Computed values

Within r2SCAN, Sc2Mg2PtCuZn2 (P-4m2, tetragonal) is found to have a hyperbolic window width of 0.00 eV and a mean imaginary dielectric constant ε₂ due to interband transitions at wavelengths of 800 to 2500 nm of 38.
Within r²SCAN+U shifted to the HSE06 gap, KCoSnO4 (P2/m) is found to have a RI (λ = 589 nm, ⊥ ab plane) of 1.80, a n_a(589 nm) of 1.97 and an index of refraction along b at a wavelength of 589 nm of 2.03.